{"compound": "interstitial H in amorphous Ga-Zn-O with an Ga/Zn atomic ratio of 1/2", "system": "charge -1, as a hydroxyl whose O is bonded to Zn at 1.92 Å, Zn at 2.01 Å, Zn at 2.09 Å, with the next O 1.42 Å from H", "method": "r2SCAN", "remark": "a learned potential made the glass; this method's wavenumbers just missed their lab check", "harmonic O-H stretch wavenumber [cm-1]": 2323, "O-H bond length [Å]": 1.038, "Bader charge of H [e]": 0.62}
{"compound": "clean monoclinic HfO2(-111)", "system": "ordered monolayer of the thiol C6HF5S (R-SH → RS* + H*, R = pentafluorophenyl, H* on a surface anion), 2.29 molecules per nm², 1 per cell", "method": "rev-vdW-DF2", "remark": "this kind of calculation missed its lab check", "monolayer thickness (from the uncoated surface's top atom to the molecules', not counting H) [Å]": 4.6}
{"compound": "gaseous AsF", "system": "name: arsenic monofluoride", "method": "ωB97M-V//ωB97X-D3(BJ)", "As 4p share of the extra electron's orbital in the relaxed anion [%]": 93, "F 2p share of the extra electron's orbital in the relaxed anion [%]": 5, "root-mean-square radius of the extra electron's orbital in the relaxed anion [Å]": 1.8}
{"compound": "TaC", "space_group": "Fm-3m", "system": "interstitial Si", "method": "optB86b-vdW on r2SCAN geometries", "remark": "not checked against measurements", "solution energy (against bulk Si) [eV]": 7.36}
{"compound": "octamethylcyclotetrasiloxane adsorbed on α-cristobalite SiO2(101) with 4.9 single silanols per nm²", "system": "coverage 0.61 per nm², intact", "method": "rev-vdW-DF2//r2SCAN+rVV10", "remark": "the same calculation in r2SCAN+rVV10 missed its lab check", "adsorption energy (negative if bound) [eV]": -0.94}
{"compound": "Cu", "space_group": "Fm-3m", "system": "P trapped at a vacancy, vacancies in equilibrium, under 1 bar each of PH3 and H2, if no compound forms", "method": "r2SCAN", "remark": "not checked against measurements; beyond the dilute limit, so only a formal value", "log10 of the solubility in P atoms per host atom (100 °C)": 1.5, "log10 of the solubility in P atoms per host atom (400 °C)": 1.5, "log10 of the solubility in P atoms per host atom (800 °C)": 1.6}
{"compound": "dissociative ionization of gas-phase FeH(CO)4 by electron impact to give Fe(CO)4⁺ + H + 2e⁻", "method": "B2GP-PLYP-D3(BJ)//ωB97X-D3(BJ)", "remark": "not checked against measurements; a ground state's spin is unsure", "thermochemical threshold energy at 0 K [eV]": 10.64}
{"compound": "amorphous In-Ga-Zn-O (In:Ga:Zn = 4:1:1)", "system": "O atom (bonded to 2 In, 1 Ga and 1 Zn; 3.56 Å from the defect) at interstitial H (charge +1; as a hydroxyl; nearest metals Zn at 2.3 Å, In at 2.6 Å, Ga at 2.7 Å, In at 2.7 Å and In at 2.9 Å)", "method": "r2SCAN", "remark": "such values missed their lab check; a learned potential made the glass; includes a lasting rearrangement of the glass", "quadrupole coupling C_Q of ¹⁷O [MHz]": 3.41, "field-gradient asymmetry η": 0.73}
{"compound": "a-SiBCN (8 at.% H, Si28B24N54C8H10 supercell)", "system": "one NH3 molecule, at one cell's bottleneck, in a ring of 4 Si, 5 B and 9 N atoms, centred 1.65 Å from the nearest atom of the undisturbed glass, closest contact N to H 1.84 Å", "method": "r2SCAN+rVV10", "remark": "not checked against measurements; the glass is a bond-switching model; for the intact gas, which may also react with the glass; a lower path may be missing", "barrier to permeation (highest point of the easiest path through the glass, relative to the free gas) [eV]": 0.14, "barrier to diffusion (highest point of the easiest path through the glass, relative to the lowest site) [eV]": 1.54, "zero-point correction to the barrier to permeation [eV]": 0.10}
{"compound": "gaseous AsO(OH)", "system": "name: hydroxooxoarsenic", "method": "binary-encounter-Bethe (BEB) theory on Hartree-Fock orbitals with an ωB97M-V threshold", "remark": "not checked against measurements", "electron-impact ionization rate coefficient (Maxwellian electrons, kT = 2 eV) [m³/s]": 8.6e-17, "electron-impact ionization rate coefficient (Maxwellian electrons, kT = 3 eV) [m³/s]": 8.4e-16, "electron-impact ionization rate coefficient (Maxwellian electrons, kT = 5 eV) [m³/s]": 6.3e-15, "electron-impact ionization rate coefficient (Maxwellian electrons, kT = 10 eV) [m³/s]": 3.7e-14}
{"compound": "substitutional Cl on the Rh site at the Σ3 (112)[1-10] symmetric tilt grain boundary of CsCl-type RhAl", "system": "one solute atom per 0.87 nm²", "method": "r2SCAN", "remark": "not checked against measurements", "segregation energy from a substitutional site in bulk RhAl (negative if bound) (most stable site) [eV]": -1.69}
{"compound": "CH4 adsorbed on Ni(111)", "method": "detailed balance with unit sticking on r2SCAN+rVV10//rev-vdW-DF2", "remark": "the same calculation in rev-vdW-DF2 missed its lab check on binding energies", "log10 of the desorption rate constant in s⁻¹ (200 °C)": 11.1, "log10 of the desorption rate constant in s⁻¹ (300 °C)": 11.2, "log10 of the desorption rate constant in s⁻¹ (400 °C)": 11.3}
{"compound": "pair of neutral Sc and Zn atoms in vacuum", "system": "lowest electronic state found, head-on collision, by centre-of-mass energy", "method": "scalar-relativistic LDA", "remark": "not checked against measurements", "distance of closest approach (at 1 eV) [Å]": 1.993, "distance of closest approach (at 3 eV) [Å]": 1.794, "distance of closest approach (at 10 eV) [Å]": 1.510, "distance of closest approach (at 30 eV) [Å]": 1.239, "distance of closest approach (at 100 eV) [Å]": 0.961, "distance of closest approach (at 300 eV) [Å]": 0.722}
{"compound": "reaction IrCl(CO)3(g) + 1/2 chd(g) → Ir(s) + 1/2 C6H6(g) + 3 CO(g) + HCl(g)", "system": "chd: 1,3-cyclohexadiene", "method": "r2SCAN+rVV10//rev-vdW-DF2", "remark": "this method missed its lab check, putting depositions too far uphill", "electronic reaction energy [eV]": 1.96, "reaction free energy with each gas at 1 bar (200 °C) [eV]": -0.19, "reaction free energy with each gas at 1 bar (300 °C) [eV]": -0.58, "reaction free energy with each gas at 1 bar (400 °C) [eV]": -0.98}
{"compound": "clean W(110) surface", "system": "full inhibitor layer of chlorotrimethylsilane (bound by SiMe3Cl → SiC3H9* + Cl*), 1.48 nm² cell, 2.0 molecules per nm²", "method": "r2SCAN+rVV10", "remark": "its electronic state is in doubt", "work function [eV]": 3.50}
{"compound": "beta-gallium oxide", "space_group": "C2/m", "system": "missing O atom, on the O site with 3 Ga neighbours at a mean 1.91 Å, net spin 0 μB at charge +2 and 1 μB at charge +1, in a metastable form at charge +2", "method": "HISS", "remark": "one charge is never the lowest (negative U); such values missed their lab check", "vertical photoionization energy (electron release from charge +1) [eV]": 3.50}